La2O2(CO3) (lanthanum dioxycarbonate) in Ama2, orthorhombic by r2SCAN shifted to the HSE06 gap => refractive index n_a at 589 nm 1.92, real part of the refractive index for E ∥ b at 589 nm 1.85, refractive index along the c axis at 589 nm 1.90